DFT results

Compound	Space group	System	Functional	Remark	Result
the aqueous cleavage of the Si-N bond of Si(NH2)(OH)2-NH2 (a cluster model of silicon nitride) by H2F3⁻	-	3 further explicit waters, etchant at 1 mol/L, an alternative to the lowest path found, associative path	r2SCAN-D4/SMD//B3LYP-D4	this method missed its lab check; ωB97M-V's Si-N barriers are far below those from measured etch rates	activation free energy at 25 °C (largest rise from the reactants or any earlier minimum) 36.4 kJ/mol
the reaction Ni(iPr-dad)2* → Ni(CH3CH(CH3)NCHCHNC(CH3)CH3)(iPr-dad)* + H* on Ni/Si-terminated NiSi(111) precovered with 3.9 Cl per nm²	-	1.54 nm² cell, iPr-dad: 1,4-diisopropyl-1,4-diazabutadiene	harmonic transition-state theory on optB88-vdW//rev-vdW-DF2	the same calculation in rev-vdW-DF2 missed its lab check on clean surfaces' barriers; includes a transfer of charge that depends on the cell, and is probably overstated; the layer rearranges into a higher form than its reference, and a lower one may exist; the search may have missed a lower arrangement of the layer; may be too fast, as any rise to the separated fragments isn't counted	log10(kf/s⁻¹) at 200 °C 6.6; log10(kf/s⁻¹) at 300 °C 7.5; log10(kf/s⁻¹) at 400 °C 8.1
amorphous GaZnO_x (Ga/Zn = 5/1)	-	O atom (bonded to 4 Ga; 2.62 Å from the defect) at an O vacancy holding one H (charge +1; as H on metal; the missing O was bonded to 3 Ga; nearest metals Ga at 1.8 Å, Ga at 1.8 Å, Ga at 2.0 Å, Zn at 2.9 Å and Ga at 3.0 Å)	HSE06 on r2SCAN geometries	such values missed their lab check; a learned potential made the glass; the sign means little, as η is near 1	¹⁷O quadrupole coupling C_Q (eQV_zz/h) -2.40 MHz
ordered Mg₀.₅Zn₀.₅O	Pmc2₁, #26	Ir_Zn center, ordered phase of the alloy	HSE06	a further charge may be stable; a charge may not be stable	lowest stable charge state -1 e
regular bond between Hf and O near the interface of monoclinic HfO₂(001) on non-crystalline SiO₂	-	0.1 Å into the monoclinic HfO2 from interface 2, total charge 0, reaction: among the atoms of Hf-O + H2, a step that breaks Si-O and H-H and forms Si-H, Si-O and O-H	r2SCAN+rVV10	one path at one site in one model; not checked against measurements	ΔEIS vs. neutral site + H₂(g) -0.09 eV; final-state energy relative to the isolated neutral site and gas-phase H₂ 1.31 eV
amorphous SiO₂ with 4.1 OH/nm²	-	band of the antisymmetric C-H stretch of CH3 bonded to Si (4 modes per cell) at the reacting site after the step O-H* + SiMe3(NEt2) → O-SiMe2(NEt2)* + CH4, 1.5 nm² supercell	rev-vdW-DF2	not checked against measurements; one small patch, and a learned potential made the glass; the product may have lower forms	infrared intensity I⊥ (per cell, field perpendicular to the surface plane) 15 km/mol
stepped Rh(211) carrying a layer of O atoms	-	9.9 × 10¹⁴ O atoms/cm²	RPBE on rescaled rev-vdW-DF2 geometries	the same calculation in rev-vdW-DF2 missed its lab check on pure metals	average adsorption energy per O atom relative to H₂O(g) − H₂(g), negative if exothermic 0.96 eV
baddeleyite (ZrO₂)	-	Ru_Zr center, charge -1, spin 1/2, about C1 symmetry, nucleus: Ru with 6 O at 1.99 to 2.23 Å, part of the defect and with the most spin	PBEsol on HSE06 geometries	transition-metal guests' couplings missed their lab check; the orbital term is left out, and may be large	¹⁰¹Ru Fermi-contact hyperfine parameter 43.6 MHz; dipolar hyperfine coupling T of ruthenium-101 (A∥ = a_iso + 2T) 30.4 MHz